Calculated properties

hexagonal KBaAs (potassium barium arsenide) in P63/mmc | PET-OMat-S (machine-learned potential) | shear modulus (Hill average) 13.58 GPa | Young's modulus (Hill average) 34.53 GPa | elastic constant C11 43.45 GPa | elastic constant C12 26.73 GPa | elastic constant C13 12.28 GPa | elastic constant C33 39.88 GPa
AuBiOSe in P4/nmm | r²SCAN+D3(BJ) | hole mass (harmonic mean over directions) 0.309 m_e
orthorhombic Ca2ZnSSe2 in Cmc21 | PBEsol | volume 26.9 Å³/atom
Ag2H6As2IBr in Pm | optB88-vdW | computed band gap 1.93 eV
MnCo2Bi in Immm | MACE-MPA-0 (machine-learned potential) | volume 14.6 Å³/atom
rhombohedral Cd3Zn2Se2Te3 in R3m, +1.5% biaxial strain in the (0001) plane, other dimensions held | r2SCAN | energy relative to the unstrained cell 4.543 meV/atom | mean in-plane stress, positive in tension 1.562 GPa
Al6PAs5 in P-4m2, at 1 GPa | HSE06 | computed smallest direct gap 2.097 eV
tetragonal NbRh2Al3 intermetallic in P4/mmm, -2% biaxial strain in the (001) plane | r2SCAN | lowest optical phonon at the zone centre (negative if imaginary) 118.6 cm⁻¹
orthorhombic InGaPAs in Pmm2 | AK13 | computed smallest direct gap 1.246 eV
orthorhombic Al3PAs2 in Imm2 | PBEsol | static permittivity 11.2
tetragonal YTa2Si2C in P4/mmm, on the lattice of YMo2Si2C | HSE06 | computed band gap 0.00 eV
rhombohedral SrB2HfO6 in R-3c | r²SCAN+D3(BJ) (remark: doubtful) | hole mass (harmonic mean over directions) 2.328 m_e